First-principles data

Q: What does DD-PBE0 give for one N atom replacing one O atom in a-InGaZnO4 at a reduced density of 4.75 g/cm³ (at an O site originally bonded to Ga at 1.84 Å, Ga at 2.02 Å, In at 2.25 Å, Zn at 2.35 Å) (remark: a learned potential made the glass; not checked against measurements, and a related check on crystals missed; one site in one model)?
A: The O vacancy filling energy relative to ½N2 (q = 0 empty, q = -1 filled, EF at the CBM, negative if exothermic) is -1.08 eV.

Q: What does HSE give for N occupying the oxygen site in amorphous 4:2:3 In-Ga-Zn oxide (mean over sites) (remark: a learned potential made the glass; not checked against measurements, and a related check on crystals missed)?
A: The O vacancy filling energy relative to ½N2 (q = 0 empty, q = -1 filled, EF at the CBM, negative if exothermic) is 0.46 eV.

Task: estimate the r²SCAN result for one F atom replacing one O atom in amorphous In-Ga oxide (In:Ga atomic ratio 2:1) (at an O site originally bonded to Ga at 1.92 Å, Ga at 1.93 Å, In at 2.12 Å, In at 2.17 Å) (remark: a learned potential made the glass; not checked against measurements; one site in one model).
Answer: O vacancy filling energy relative to ½F2 (q = 0 empty, q = +1 filled, EF at the CBM, negative if exothermic) -5.29 eV and O vacancy filling energy relative to ½F2 (q = +2 empty, q = +1 filled, EF at the CBM, negative if exothermic) -4.41 eV

Task: estimate the r²SCAN result for Cl on O's site in amorphous In-Ga-Zn oxide (In:Ga:Zn = 1:3:6) (at an O site originally bonded to Ga at 1.83 Å, Zn at 1.94 Å, Zn at 1.94 Å, Zn at 2.40 Å) (remark: a learned potential made the glass; not checked against measurements; one site in one model).
Answer: O vacancy filling energy relative to ½Cl2 (q = 0 empty, q = +1 filled, EF at the CBM, negative if exothermic) -1.62 eV and O vacancy filling energy relative to ½Cl2 (q = +2 empty, q = +1 filled, EF at the CBM, negative if exothermic) -1.70 eV

Task: estimate the DD-PBE0 result for one F atom replacing one O atom in amorphous Ga-Zn oxide (Ga:Zn atomic ratio 1:2) (at an O site originally bonded to Ga at 1.89 Å, Zn at 1.96 Å, Zn at 2.01 Å, Zn at 2.02 Å) (remark: a learned potential made the glass; not checked against measurements; one site in one model).
Answer: O vacancy filling energy relative to ½F2 (q = 0 empty, q = +1 filled, EF at the CBM, negative if exothermic) -3.87 eV and O vacancy filling energy relative to ½F2 (q = +2 empty, q = +1 filled, EF at the CBM, negative if exothermic) -5.40 eV

Task: estimate the r²SCAN result for N on O's site in amorphous In-Zn oxide (In:Zn = 5:1) (at an O site originally bonded to In at 2.08 Å, In at 2.13 Å, In at 2.17 Å, In at 2.27 Å) (remark: a learned potential made the glass; not checked against measurements, and a related check on crystals missed; one site in one model).
Answer: O vacancy filling energy relative to ½N2 (q = 0 empty, q = -1 filled, EF at the CBM, negative if exothermic) 1.08 eV and O vacancy filling energy relative to ½N2 (q = +2 empty, q = -1 filled, EF at the CBM, negative if exothermic) 2.16 eV

Q: What does HSE06 (relaxed in HSE06) give for N occupying the oxygen site in amorphous 1:2:1 In-Ga-Zn oxide (at an O site originally bonded to Zn at 1.93 Å, Zn at 1.94 Å, Zn at 2.01 Å, Ga at 2.02 Å) (remark: a learned potential made the glass; not checked against measurements, and a related check on crystals missed; one site in one model)?
A: The O vacancy filling energy relative to ½N2 (q = 0 empty, q = -1 filled, EF at the CBM, negative if exothermic) is 0.66 eV and the O vacancy filling energy relative to ½N2 (q = +2 empty, q = -1 filled, EF at the CBM, negative if exothermic) is 0.81 eV.

Q: What does DD-PBE0 give for Cl on O's site in amorphous Ga2O3 (at an O site originally bonded to Ga at 1.90 Å, Ga at 1.90 Å, Ga at 1.98 Å) (remark: a learned potential made the glass; not checked against measurements; one site in one model)?
A: The O vacancy filling energy relative to ½Cl2 (q = 0 empty, q = +1 filled, EF at the CBM, negative if exothermic) is -0.38 eV and the O vacancy filling energy relative to ½Cl2 (q = +2 empty, q = +1 filled, EF at the CBM, negative if exothermic) is -2.70 eV.